DFT results

PBEsol predicts that BaCuGe₂ (R3̄m) (same cell size and shape as BaPdGe₂) (remark: doubtful: the average over energy may be far from the value at the Fermi level itself, and can even change the other way) has a N(E) within ~0.2 eV of EF of 0.473 states/eV per atom.
HSE06 predicts that YPd₂Ge₂ (I4/mmm) (uniaxial strain ε = +0.5% along [100]) has a calculated bandgap energy of 0.0 eV.
PET-OMat-S (machine-learned potential) gives TaV₄W (F4̄3m) a bulk modulus B of 211 GPa.
optB88-vdW gives Si₇C (P4̄m2) ((001) plane strained biaxially by +0.5%) a mean atomic volume of 18 Å³/atom.
r2SCAN gives RbAlCl₆ (P1) an average ε∞ of 2.372 and a n∞ (orientational average) of 1.540.
BLYP gives CuGa₃P₂Te₂ (P4̄m2) a calculated bandgap energy of 0.3 eV.
PBEsol gives Ga₈Sb₃As₅ (I4̄m2) a calculated bandgap energy of 0.0 eV.
r2SCAN gives Ag₃AlGa₂O₆ (C2/m) an average ε∞ of 5.476 and a n∞ (orientational average) of 2.340.
HSE06 gives BaCa₃Al₈ (P3m1) a N(E) within ~0.4 eV of EF of 0.389 states/eV per atom.
r2SCAN+D3(BJ)-ATM gives Mg₂ScWS₃O₃ (P1) (remark: doubtful: a missing or small moment may come from starting with too little spin, or none) a N(E) within ~0.2 eV of EF of 0.318 states/eV per atom.
PBEsol predicts that Ba₂HgCu (R3m) has a mean atomic volume of 38 Å³/atom.
HSEsol gives YCuAl (C2/m) a calculated bandgap energy of 0.0 eV.